Calculated properties

a shorted capacitor of polar (Pca21) HfO2 (001) between W(110) electrodes, 8 cation planes thick, bcc W strained to fit the film, abrupt single-domain model, polarization counted from cubic fluorite, with 1/2 O added and 1/2 H added for each outermost cation at its top interface, polarized away from the top interface, at the interface that the polarization points away from by r2SCAN+rVV10 (remark: not checked against measurements) -> areal density of contacts between hafnium in the film and tungsten in the electrode 24.2 per nm², minimum Hf(film)–W(electrode) interatomic distance d_min 3.10 Å, ⟨d⟩ of Hf(film)–W(electrode) contacts 3.57 Å